DFT results

Formula & Symmetry & System & Functional & Remark & Result \\
\hline
FeCo$_4$Ni$_4$ & I4/mmm, No. 139 & - & PET-OMat-S (machine-learned potential) & - & bulk modulus B 182 GPa \\
Pb4SSeTe2 & R-3m, #166 & point defect V_Se[0], 32-atom supercell & B1WC & - & theoretical maximum bandgap in the neighbourhood of the Fermi energy 0.408 eV; theoretical energy separation between the highest filled and lowest empty states 0.408 eV \\
Ni2Se3S & C2/m & - & rVV10 & - & bulk modulus B 61 GPa \\
Sc4Pt2PdAg & R-3m & neutral Sc-on-Pt antisite, 32-atom cell & r2SCAN & - & average displacement of first-nearest-neighbor atoms away from the defect site 0.139 Å; maximum host-atom displacement Δr$_{max}$ 0.195 Å \\
Hf$_3$PtAl$_3$Ge$_2$ & P-62m, No. 189 & (10-10) slab, 5.9 Å thin film & HSE06 & - & density of states within about 0.2 eV of the Fermi energy 0.412 states/eV per atom \\
In3Al2Ga2P2As5 & Cm & - & r2SCAN+D3(BJ)-ATM & - & average volume per atom 24.1 Å³ per atom \\
Bi$_2$Sb$_4$SeTe$_8$ & Cm, No. 8 & - & PBEsol+D3 & doubtful: it includes the strain energy of another functional's geometry & heat of formation -0.17 eV/atom \\
Nb5Ru & P4/mmm & (110) surface, 4.5 Å film & HISS & doubtful: it includes the strain energy of another functional's geometry & surface energy 2.66 J m⁻² \\
GaAlTe$_3$ & Cc, No. 9 & - & r2SCAN & - & heat of formation -0.47 eV/atom \\
CrCuAl & P4/nmm, No. 129 & cadmium on the aluminum site (CdAl), sublattice concentration 1/8 & optB86b-vdW & doubtful: it includes the strain energy of another functional's geometry & ΔE$_{sub}$ 1.51 eV \\
rutile SnO2 & P42/mnm & Rh substituting for Sn, 1 in 16 & r2SCAN & - & total magnetic moment per cell 1 μB; largest local magnetic moment (spin contribution) 0.586 μB \\
Pd2Ge & P31m & Bi substituting for Ge (site 1 of 2), 1 in 9 & PBEsol & doubtful: it relaxed to a cell whose proportions differ from the given one's by over 8% & ΔE$_{sub}$ 1.91 eV \\